DFT results

Calculations on an H atom (neighbours Ga at 1.69 Å (which has 4 O), Ga at 1.80 Å (5 O); nearest O at 2.36 and 2.46 Å) at an O vacancy with one H 4.2 Å away (charge -1; as H on metal; the missing O was bonded to 2 In and 2 Ga; the metals nearest to the vacant site are In at 1.6 Å, Zn at 1.8 Å, Ga at 1.9 Å, Ga at 3.1 Å and Ga at 3.6 Å) in amorphous In-Ga-Zn oxide (In:Ga:Zn = 2:3:1) with HSE06 on r²SCAN geometries (remark: such values missed their lab check, which had only other elements; a learned potential made the glass; it may ionize in a larger cell; metals trap two of the electrons, and in HSE06 such forms are almost never as stable as charge +1) yield a quadrupole coupling C_Q of ²H of 0.087 MHz and a field-gradient asymmetry η of 0.09.
Calculations on an H atom (of a hydroxyl; nearest O at 0.998 and 1.61 Å; its O has Zn at 2.07 Å (which has 4 O), In at 2.13 Å (6 O), In at 2.19 Å (5 O)) at interstitial H (charge +1; as a hydroxyl; nearest metals Zn at 2.4 Å, Zn at 2.4 Å, In at 2.5 Å, In at 2.6 Å and Ga at 2.7 Å) in a-InGaZnO (In:Ga:Zn = 2:1:2) with r²SCAN (remark: such values missed their lab check, which had only other elements; a learned potential made the glass) yield a quadrupole coupling C_Q of ²H of 0.191 MHz and a field-gradient asymmetry η of 0.05.
With LAK on r²SCAN geometries, we obtain for an H atom (of a hydroxyl; nearest O at 1.005 and 1.66 Å; its O has Zn at 2.05 Å (which has 4 O), Zn at 2.06 Å (4 O), Zn at 2.09 Å (4 O)) at interstitial H (charge +1; as a hydroxyl; nearest metals Zn at 2.3 Å, Zn at 2.4 Å, Zn at 2.8 Å, Zn at 2.9 Å and In at 2.9 Å) in a-InGaZnO (In:Ga:Zn = 1:3:6) (remark: such values missed their lab check, which had only other elements; a learned potential made the glass) a quadrupole coupling C_Q of ²H of 0.183 MHz and a field-gradient asymmetry η of 0.11.
With HSE06 on r²SCAN geometries, we obtain for an H atom (of a hydroxyl; nearest O at 0.973 and 1.99 Å; its O has Ga at 1.85 Å (which has 4 O), In at 2.25 Å (4 O)) at interstitial H (charge -1; as a hydroxyl; nearest metals Ga at 2.5 Å, Ga at 2.6 Å, In at 2.7 Å, In at 3.2 Å and Ga at 3.2 Å) in non-crystalline In-Ga oxide of metal composition In:Ga = 1:2 (remark: such values missed their lab check, which had only other elements; a learned potential made the glass; metals trap two of the electrons, and in HSE06 such forms are almost never as stable as charge +1) a quadrupole coupling C_Q of ²H of 0.274 MHz and a field-gradient asymmetry η of 0.05.
Calculations on an H atom (neighbours Ga at 1.71 Å (which has 4 O), In at 1.97 Å (5 O); nearest O at 2.44 and 2.53 Å) at an O vacancy holding one H (charge +1; as H on metal; the missing O was bonded to 3 In and 1 Ga; nearest metals Ga at 1.9 Å, In at 2.2 Å, In at 2.3 Å, In at 2.7 Å and Zn at 3.0 Å) in a-InGaZnO (In:Ga:Zn = 3:1:2) with r²SCAN (remark: such values missed their lab check, which had only other elements; a learned potential made the glass; the sign means little, as η is near 1) yield a quadrupole coupling C_Q of ²H of -0.038 MHz and a field-gradient asymmetry η of 0.97.
Calculations on an H atom (neighbours Ga at 1.64 Å (which has 3 O), Ga at 1.79 Å (4 O); nearest O at 2.49 and 2.70 Å) at an O vacancy holding one H (charge +1; as H on metal; the missing O was bonded to 1 In and 2 Ga; nearest metals Ga at 1.7 Å, Ga at 1.8 Å, In at 2.6 Å, Ga at 3.3 Å and In at 3.7 Å) in non-crystalline In-Ga oxide of metal composition In:Ga = 1:5 with HSE06 on r²SCAN geometries (remark: such values missed their lab check, which had only other elements; a learned potential made the glass) yield a quadrupole coupling C_Q of ²H of 0.104 MHz and a field-gradient asymmetry η of 0.02.
With r²SCAN, we obtain for an H atom (neighbours Ga at 1.65 Å (which has 3 O), In at 2.07 Å (5 O); nearest O at 2.84 and 2.84 Å) at interstitial H (charge -1; as H on metal; nearest metals Ga at 1.7 Å, In at 2.1 Å, Zn at 3.5 Å, Ga at 3.6 Å and Ga at 3.8 Å) in a-InGaZnO (In:Ga:Zn = 1:2:1) (remark: such values missed their lab check, which had only other elements; a learned potential made the glass; usually not the lowest form at this charge; includes a lasting rearrangement of the glass) a quadrupole coupling C_Q of ²H of 0.081 MHz and a field-gradient asymmetry η of 0.02.
Calculations on an H atom (neighbours Ga at 1.56 Å (which has 3 O); nearest O at 2.47 and 2.56 Å) at an O vacancy with one H 3.8 Å away (charge -1; as H on metal; the missing O was bonded to 2 Ga and 1 Zn; the metals nearest to the vacant site are Zn at 1.7 Å, Ga at 1.8 Å, Zn at 2.1 Å, Zn at 2.4 Å and Zn at 2.8 Å) in non-crystalline Ga-Zn oxide of metal composition Ga:Zn = 1:2 with LAK on r²SCAN geometries (remark: such values missed their lab check, which had only other elements; a learned potential made the glass; metals trap two of the electrons, and in HSE06 such forms are almost never as stable as charge +1) yield a quadrupole coupling C_Q of ²H of 0.082 MHz and a field-gradient asymmetry η of 0.06.
Calculations on an H atom (neighbours Zn at 1.68 Å (which has 3 O), In at 1.92 Å (5 O); nearest O at 2.70 and 2.81 Å) at an O vacancy holding one H (charge -1; as H on metal; the missing O was bonded to 2 In and 2 Zn; nearest metals Zn at 1.9 Å, In at 2.2 Å, In at 2.3 Å, Zn at 2.3 Å and Zn at 3.0 Å) in amorphous In-Ga-Zn oxide (In:Ga:Zn = 3:1:1) with HSE06 on r²SCAN geometries (remark: such values missed their lab check, which had only other elements; a learned potential made the glass; it may ionize in a larger cell; metals trap two of the electrons, and in HSE06 such forms are almost never as stable as charge +1) yield a quadrupole coupling C_Q of ²H of 0.070 MHz and a field-gradient asymmetry η of 0.14.
Calculations on an H atom (of a hydroxyl; nearest O at 1.000 and 1.53 Å; its O has Ga at 1.90 Å (which has 5 O), Ga at 2.04 Å (6 O)) at interstitial H (charge -1; as a hydroxyl; nearest metals Ga at 2.4 Å, Ga at 2.4 Å, Ga at 2.6 Å, Ga at 2.6 Å and Ga at 2.6 Å) in amorphous Ga2O3 with LAK on r²SCAN geometries (remark: such values missed their lab check, which had only other elements; a learned potential made the glass; metals trap two of the electrons; includes a lasting rearrangement of the glass) yield a quadrupole coupling C_Q of ²H of 0.176 MHz and a field-gradient asymmetry η of 0.03.
With LAK on r²SCAN geometries, we obtain for an H atom (neighbours In at 1.78 Å (which has 5 O); nearest O at 2.61 and 2.73 Å) at interstitial H (charge -1; as H on metal; nearest metals In at 1.8 Å, Zn at 2.7 Å, In at 2.8 Å, Zn at 2.9 Å and Zn at 2.9 Å) in non-crystalline In-Zn oxide of metal composition In:Zn = 1:5 (remark: such values missed their lab check, which had only other elements; a learned potential made the glass; usually not the lowest form at this charge; includes a lasting rearrangement of the glass) a quadrupole coupling C_Q of ²H of 0.048 MHz and a field-gradient asymmetry η of 0.05.
Calculations on an H atom (neighbours Ga at 1.62 Å (which has 3 O), Zn at 1.89 Å (3 O); nearest O at 2.74 and 2.78 Å) at an O vacancy holding one H (charge +1; as H on metal; the missing O was bonded to 2 Ga and 1 Zn; nearest metals Ga at 1.7 Å, Zn at 2.0 Å, Ga at 2.9 Å, Zn at 3.1 Å and Ga at 3.4 Å) in non-crystalline Ga-Zn oxide of metal composition Ga:Zn = 1:5 with LAK on r²SCAN geometries (remark: such values missed their lab check, which had only other elements; a learned potential made the glass) yield a quadrupole coupling C_Q of ²H of 0.064 MHz and a field-gradient asymmetry η of 0.31.
With LAK on r²SCAN geometries, we obtain for an H atom (of a hydroxyl; nearest O at 0.987 and 1.62 Å; its O has Ga at 1.88 Å (which has 3 O), Ga at 1.96 Å (5 O)) at interstitial H (charge -1; as a hydroxyl; nearest metals Zn at 2.4 Å, Ga at 2.5 Å, Ga at 2.5 Å, Ga at 2.6 Å and Zn at 3.3 Å) in amorphous In-Ga-Zn oxide (In:Ga:Zn = 2:1:3) (remark: such values missed their lab check, which had only other elements; a learned potential made the glass; metals trap two of the electrons, and in HSE06 such forms are almost never as stable as charge +1; includes a lasting rearrangement of the glass) a quadrupole coupling C_Q of ²H of 0.213 MHz and a field-gradient asymmetry η of 0.10.
Calculations on an H atom (of a hydroxyl; nearest O at 0.991 and 1.83 Å; its O has Ga at 1.89 Å (which has 4 O), Ga at 1.90 Å (4 O)) at interstitial H (charge +1; as a hydroxyl; nearest metals Ga at 2.4 Å, Ga at 2.5 Å, Ga at 2.7 Å, Ga at 3.1 Å and Ga at 3.4 Å) in non-crystalline Ga-Zn oxide of metal composition Ga:Zn = 5:1 with HSE06 on r²SCAN geometries (remark: such values missed their lab check, which had only other elements; a learned potential made the glass; includes a lasting rearrangement of the glass) yield a quadrupole coupling C_Q of ²H of 0.221 MHz and a field-gradient asymmetry η of 0.08.
With r²SCAN, we obtain for an H atom (neighbours In at 1.87 Å (which has 5 O), In at 2.08 Å (3 O), In at 2.38 Å (5 O); nearest O at 2.48 and 2.66 Å) at an O vacancy holding one H (charge -1; as H on metal; the missing O was bonded to 3 In; nearest metals In at 1.7 Å, In at 1.9 Å, In at 2.2 Å, In at 3.3 Å and In at 3.7 Å) in glassy In2O3 (remark: such values missed their lab check, which had only other elements; a learned potential made the glass; the structure isn't a minimum in HSE06; it may ionize in a larger cell; metals trap two of the electrons, and in HSE06 such forms are almost never as stable as charge +1) a quadrupole coupling C_Q of ²H of 0.039 MHz and a field-gradient asymmetry η of 0.47.
With HSE06 on r²SCAN geometries, we obtain for an H atom (neighbours Ga at 1.55 Å (which has 3 O); nearest O at 2.46 and 2.50 Å) at an O vacancy with one H 2.5 Å away (charge +1; as H on metal; the missing O was bonded to 3 Ga; the metals nearest to the vacant site are Ga at 1.8 Å, Ga at 2.2 Å, Ga at 2.3 Å, Zn at 2.8 Å and Ga at 3.1 Å) in a-InGaZnO (In:Ga:Zn = 1:4:1) (remark: such values missed their lab check, which had only other elements; a learned potential made the glass) a quadrupole coupling C_Q of ²H of 0.084 MHz and a field-gradient asymmetry η of 0.07.
Calculations on an H atom (of a hydroxyl; nearest O at 1.028 and 1.52 Å; its O has Zn at 1.95 Å (which has 4 O), Zn at 1.97 Å (4 O), Zn at 2.03 Å (4 O)) at interstitial H (charge +1; as a hydroxyl; nearest metals Zn at 2.3 Å, Zn at 2.4 Å, Zn at 2.6 Å, Zn at 2.6 Å and Zn at 2.6 Å) in amorphous In-Zn oxide (In:Zn = 1:2) with r²SCAN (remark: such values missed their lab check, which had only other elements; a learned potential made the glass) yield a quadrupole coupling C_Q of ²H of 0.136 MHz and a field-gradient asymmetry η of 0.07.
With HSE06 on r²SCAN geometries, we obtain for an H atom (neighbours Zn at 1.68 Å (which has 4 O), In at 1.94 Å (5 O); nearest O at 2.27 and 2.52 Å) at interstitial H (charge -1; as H on metal; nearest metals Zn at 1.7 Å, In at 1.9 Å, In at 2.7 Å, In at 3.3 Å and Ga at 3.3 Å) in a-InGaZnO (In:Ga:Zn = 5:1:3) (remark: such values missed their lab check, which had only other elements; a learned potential made the glass; usually not the lowest form at this charge; the sign means little, as η is near 1) a quadrupole coupling C_Q of ²H of 0.038 MHz and a field-gradient asymmetry η of 0.90.
With LAK on r²SCAN geometries, we obtain for an H atom (neighbours Ga at 1.80 Å (which has 4 O), In at 1.84 Å (4 O); nearest O at 2.30 and 2.43 Å) at an O vacancy holding one H (charge +1; as H on metal; the missing O was bonded to 1 In and 2 Ga; nearest metals Ga at 1.6 Å, In at 2.1 Å, Ga at 2.1 Å, In at 3.5 Å and Ga at 3.7 Å) in amorphous In-Ga oxide (In:Ga = 1:1) (remark: such values missed their lab check, which had only other elements; a learned potential made the glass) a quadrupole coupling C_Q of ²H of 0.046 MHz and a field-gradient asymmetry η of 0.62.
Calculations on an H atom (neighbours In at 1.88 Å (which has 4 O), Zn at 1.99 Å (5 O), In at 2.16 Å (5 O); nearest O at 2.54 and 2.54 Å) at interstitial H (charge -1; as H on metal; nearest metals In at 1.9 Å, Zn at 2.0 Å, In at 2.2 Å, In at 3.0 Å and In at 3.4 Å) in non-crystalline In-Zn oxide of metal composition In:Zn = 1:1 with LAK on r²SCAN geometries (remark: such values missed their lab check, which had only other elements; a learned potential made the glass; usually not the lowest form at this charge; includes a lasting rearrangement of the glass) yield a quadrupole coupling C_Q of ²H of 0.033 MHz and a field-gradient asymmetry η of 0.47.
With LAK on r²SCAN geometries, we obtain for an H atom (neighbours Ga at 1.72 Å (which has 4 O), In at 2.01 Å (4 O); nearest O at 2.48 and 2.56 Å) at an O vacancy with one H 4.4 Å away (charge +1; as H on metal; the missing O was bonded to 1 In and 2 Ga; the metals nearest to the vacant site are Ga at 2.1 Å, Ga at 2.5 Å, In at 2.7 Å, In at 3.1 Å and Ga at 3.2 Å) in amorphous In-Ga oxide (In:Ga = 2:1) (remark: such values missed their lab check, which had only other elements; a learned potential made the glass) a quadrupole coupling C_Q of ²H of 0.060 MHz and a field-gradient asymmetry η of 0.17.
Calculations on an H atom (of a hydroxyl; nearest O at 0.974 and 2.02 Å; its O has In at 2.23 Å (which has 6 O), In at 2.30 Å (6 O), In at 2.48 Å (6 O)) at interstitial H (charge +1; as a hydroxyl; nearest metals In at 2.6 Å, Zn at 2.7 Å, In at 2.8 Å, In at 2.8 Å and Ga at 2.9 Å) in a-InGaZnO (In:Ga:Zn = 5:1:6) with HSE06 on r²SCAN geometries (remark: such values missed their lab check, which had only other elements; a learned potential made the glass) yield a quadrupole coupling C_Q of ²H of 0.273 MHz and a field-gradient asymmetry η of 0.02.
Calculations on an H atom (of a hydroxyl; nearest O at 0.978 and 1.79 Å; its O has Zn at 2.14 Å (which has 5 O), In at 2.18 Å (5 O), In at 2.36 Å (6 O), In at 2.50 Å (6 O)) at interstitial H (charge +1; as a hydroxyl; nearest metals In at 2.3 Å, In at 2.5 Å, In at 2.6 Å, Zn at 2.7 Å and In at 2.8 Å) in a-InGaZnO (In:Ga:Zn = 3:2:1) with LAK on r²SCAN geometries (remark: such values missed their lab check, which had only other elements; a learned potential made the glass) yield a quadrupole coupling C_Q of ²H of 0.246 MHz and a field-gradient asymmetry η of 0.07.
Calculations on an H atom (of a hydroxyl; nearest O at 0.983 and 1.99 Å; its O has Zn at 1.99 Å (which has 4 O), In at 2.30 Å (6 O), In at 2.46 Å (6 O)) at interstitial H (charge +1; as a hydroxyl; nearest metals Zn at 2.4 Å, Zn at 2.6 Å, In at 2.7 Å, In at 2.9 Å and In at 2.9 Å) in non-crystalline In-Zn oxide of metal composition In:Zn = 2:1 with LAK on r²SCAN geometries (remark: such values missed their lab check, which had only other elements; a learned potential made the glass) yield a quadrupole coupling C_Q of ²H of 0.241 MHz and a field-gradient asymmetry η of 0.04.